Calculations on Ag2AuSn (space group Pmm2) with RPBE yield a mean atomic volume of 20.6 Å3/atom.
Calculations on TiPbSr$_2$O$_6$ (space group I4/m) with PBEsol yield an energy relative to the P4/mmm phase of -63.99 meV per atom.